Simulation summary

intermetallic ScAl (No. 221), bound He–vacancy pair, with the vacancy on the Sc site, by r²SCAN (remark: not checked against measurements) → log10 of the vacancies per host atom needed to trap half of the He (100 °C) -23.9, log10 of the vacancies per host atom needed to trap half of the He (400 °C) -13.3, log10 of the vacancies per host atom needed to trap half of the He (800 °C) -8.4
cobalt monosilicide (No. 198), bound He–vacancy pair, with the vacancy on the Co site, by RPBE on rescaled r2SCAN geometries (remark: not checked against measurements) → log10 of the vacancies per host atom needed to trap half of the He (100 °C) -48.1, log10 of the vacancies per host atom needed to trap half of the He (400 °C) -26.4, log10 of the vacancies per host atom needed to trap half of the He (800 °C) -16.4